scalar-relativistic r²SCAN gives a pair of neutral N and Kr atoms in vacuum (pair energy minus the sum of the isolated-atom energies, lowest state found) (remark: not checked against measurements) an interaction energy (0.9 Å apart) of 74.67 eV, an interaction energy (1 Å apart) of 45.25 eV, an interaction energy (1.1 Å apart) of 27.64 eV, an interaction energy (1.2 Å apart) of 17.17 eV, an interaction energy (1.3 Å apart) of 10.98 eV and an interaction energy (1.4 Å apart) of 7.310 eV.

r²SCAN+rVV10 predicts that Y-doped polar orthorhombic ZrO2 (Pca2₁) with Y on 12.5% of cation sites and charge-compensating vacancies on 3.12% of O sites ((111) layer biaxially strained by 0%, one Zr28Y4O62 quasirandom cell, no configurational averaging) (remark: a more distorted form of the stress-free polar phase is lower) has a volume per cation site of 34.78 Å³, a mean polar displacement of the anions from their fluorite sites of 0.241 Å and a mean in-plane stress (positive if tensile) of 0.6 GPa.

DFT-r2SCAN predicts that Pd on Al's site in B2 NiAl (Pm-3m) (remark: not checked against measurements) has an isotropic principal value of the elastic dipole (positive if it expands the crystal) of 2.4 eV.

PBE0-D3(BJ)/SMD//B3LYP-D4 with 12 explicit outer waters predicts that the reaction [Ti(C6H4O2)(OH)2(H2O)2] + C6H6O2 ⇌ [Ti(C6H4O2)2(H2O)2] + 2 H2O in aqueous solution (ligand, in any protonation state: catecholate) (remark: not checked against measurements, and ωB97M-V/SMD's mean absolute error on binding constants is 1.8 log units) has a log10 of the equilibrium constant at 25 °C of 7.4.